When BiInSe$_2$ (space group P6$_3$/mmc) is calculated with r2SCAN+rVV10, the volumetric mass density is 7.04 g/cm³, the signed distance to the hull of all other phases (positive above) is 101 meV per atom, the cohesive energy E$_c$ is 3.07 eV/atom and the density of states at the Fermi energy is 0.01 per eV per atom.
When Zr$_2$BeBN (space group R3m) is calculated with r2SCAN, the magnetic moment per atom is 0.00 μB per atom.
We ran r2SCAN on Mg$_3$B$_4$O (space group P$\bar{3}$m1) and found that its ΔH$_f$ is -0.86 eV/atom.
We ran r2SCAN on LiAgMgGeTe4 (space group I-4) and found that its average volume per atom is 31.9 Å³/atom.